First-principles data

Crystal & Space group & Theory & ΔE$_{f}$ [eV atom⁻¹] \\
\hline
In8Sn3 & C2/m & PBEsol & 0.00 \\
TaW$_{2}$MoN$_{4}$ & #187 & r2SCAN & -0.56 \\
Ag2ZnBr4 & P-42m & PET-OMat-S+D3(BJ) (machine-learned potential) & -0.73 \\
MnGaAl2 & I4/mmm & r2SCAN & -0.17 \\